r2SCAN run on tetragonal Sr₃Ag₂In (P4/mmm, No. 123) finished: absorption cross section per unit volume of a small sphere in water from 400 to 700 nm = 32 μm²/μm³, absorption cross section per unit volume of a small sphere in water from 700 to 1350 nm = 9.8 μm²/μm³
r2SCAN run on tetragonal CaFe₂Al₂B (P4/mmm, No. 123) finished: unscreened Drude plasma frequency ħω_p = 2.81 eV, lowest plasmon frequency = 15.47 eV, solar absorptance at zero transmittance = 51 %, daylight transmission at 10 nm thickness = 34 %, average interband contribution to Im(ε) in the 800–2500 nm range = 26